compound; symmetry; case; method; remark; result
PdTaNbS6; Cm; -; PET-OMat-S (machine-learned potential); doubtful: it includes the strain energy of another functional's geometry; energy of formation -0.81 eV/atom
SiSn; P3m1; neutral vacancy on the silicon sublattice (site 2 of 3), 24-atom supercell, Si-rich conditions; PBE; doubtful: it includes the strain energy of another functional's geometry; defect formation energy 1.01 eV
GeSi2C2Sn; P3m1; -; PBE+D3(BJ); -; density of states within about 0.4 eV of the Fermi level 0.114 states/eV per atom
Na2BiSbSe4; Imma; -; MACE-MPA-0 (machine-learned potential); -; bulk modulus 35 GPa
KAlMo2O8; P-3m1; -; PBE; -; volume 16.6 Å³/atom
CuNi3; Pm-3m; (111) facet, thickness t = 6.0 Å; PBEsol; -; surface energy 2.15 J/m2
TiSnSe4; P2/m; -; LDA; -; bulk modulus 41 GPa
AlBAsSb; R3m; (11-20) facet, thickness t = 5.8 Å; r²SCAN+D3(BJ); doubtful: it includes the strain energy of another functional's geometry; surface energy 1.08 J/m2